Simulation summary

Q: What does r2SCAN+rVV10 give for the (11-20) surface of KN3 (R-3m) (8.3 Å film)?
A: The electron affinity is 0.72 eV.

Q: What does DFT-PBEsol give for the ordered AlP0.4As0.2Sb0.4 (11-20) surface (R3m, rhombohedral) (8.2 Å film)?
A: The electron affinity is 4.36 eV.

Task: estimate the DFT-PBEsol result for a (001) film of AgYS2 (about 12 Å thick (on the ordered crystal's own axes), with Se for the outermost S).
Answer: electron affinity 3.84 eV

Task: estimate the HISS result for the (010) surface of In4AlP2Sb3 (Cm) (6.5 Å film).
Answer: electron affinity 4.43 eV

Task: estimate the HSE12s result for the Ag2GeS2Se (110) surface (Cmc2_1, orthorhombic) (6.0 Å film).
Answer: electron affinity 3.73 eV

Q: What does vdW-DF give for a sheet of Pd3V2S8 (P-3m1) (1 layer)?
A: The electron affinity is 5.10 eV.

Q: What does DFT-PBEsol give for the Hg2MgS3 (100) surface (Cmc2_1, orthorhombic) (18.4 Å film)?
A: The electron affinity is 4.81 eV.

Task: estimate the r2SCAN+rVV10 result for the (010) surface of La4N2O3 (C2/m) (5.5 Å film).
Answer: electron affinity 1.81 eV

Q: What does HSE12+SOC give for the (11-20) surface of Ge5S2Se2Te (R3m) (3.9 Å film)?
A: The electron affinity is 3.66 eV.

Task: estimate the r2SCAN+D3(BJ) result for a sheet of Bi2Te3 (dibismuth tritelluride) (R3m, rhombohedral) (3 layers) (remark: doubtful).
Answer: electron affinity 4.49 eV
When Bi2Te3 (R-3m) is measured, the electron affinity is 5.2 eV.

Q: What does MS-B86bl give for the Ti2Te3 (001) surface (C2/m, monoclinic) (17.3 Å film)?
A: The electron affinity is 4.17 eV.

Q: What does TASK give for the (101) surface of Pb2SeTe (I41/amd) (11.2 Å film)?
A: The electron affinity is 2.77 eV.

Q: What does HSE12 give for the (11-20) surface plane of KTe (dipotassium ditelluride) (P6_3/mmc, hexagonal) (11.1 Å film)?
A: The electron affinity is 2.37 eV.

Q: What does HSEsol give for a (100) film of ZnSrAsF (about 8 Å thick, with Bi for the outermost As)?
A: The electron affinity is 2.45 eV.

Q: What does DFT-HSE06 give for the perovskite gadolinium manganite (100) surface (11.1 Å film) (remark: not the ground state)?
A: The electron affinity is 3.59 eV.

Q: What does DFT-HSE06 give for the Pb4BaSe5 (010) surface (Immm, orthorhombic) (12.4 Å film)?
A: The electron affinity is 2.85 eV.

Q: What does DFT-PBEsol give for the (10-10) surface of NaN3 (R-3m) (5.3 Å film)?
A: The electron affinity is 2.23 eV.

Task: estimate the DFT-r2SCAN result for the Tl3Cs2Cl5 (010) surface (C2/m, monoclinic) (4.6 Å film).
Answer: electron affinity 0.93 eV

Task: estimate the rVV10 result for a sheet of As2O3 (arsenious oxide) (P2_1, monoclinic) (2 layers) (remark: doubtful).
Answer: electron affinity 2.68 eV

Q: What does HSEsol give for the ordered Cd0.25Zn0.75O (100) surface (I-42m, tetragonal) (4.7 Å film)?
A: The electron affinity is 5.80 eV.

Q: What does DFT (LDA) give for a sheet of BiSrSe2F?
A: The electron affinity is 4.80 eV.

Q: What does DFT-HSE06 give for a sheet of CoTeI (C2/m) (2 layers)?
A: The electron affinity is 3.99 eV.

Task: estimate the SG4 result for the (100) surface of Ge2Si (C2) (8.3 Å film, hydrogen-capped).
Answer: electron affinity 3.36 eV

Task: estimate the optB86b-vdW result for a sheet of Sn2HfS4Se2 (C2/m, monoclinic) (1 layer).
Answer: electron affinity 5.66 eV

Q: What does sX-LDA give for Ge(In) in a sheet of InSbO3 (1 in 6)?
A: The electron affinity is 2.85 eV.

Q: What does DFT-PBEsol give for the Zn3S2Se (11-20) surface (P3m1, trigonal) (7.7 Å film)?
A: The electron affinity is 3.66 eV.

Task: estimate the mBEEF result for the Al2SiTe (110) surface (I-42d, tetragonal) (6.3 Å film).
Answer: electron affinity 5.14 eV

Task: estimate the DFT (LDA) result for a sheet of HfNa2I6 (R-3, rhombohedral) (2 layers).
Answer: electron affinity 4.39 eV

Task: estimate the DFT (LDA) result for the scheelite-type calcium molybdenum oxide (001) surface (I4_1/a, tetragonal) (5.7 Å film).
Answer: electron affinity 4.12 eV

Q: What does DFT (LDA) give for a sheet of ScSCl (Pmmn) (2 layers)?
A: The electron affinity is 4.96 eV.

Q: What does WC give for the Pb2MgS2Se (11-20) surface (P3m1, trigonal) (6.1 Å film)?
A: The electron affinity is 3.90 eV.

Q: What does r2SCAN+D3(BJ)+SOC give for the (0001) surface of hexagonal LaH3O3 (P63/m) (7.6 Å film)?
A: The electron affinity is 1.05 eV.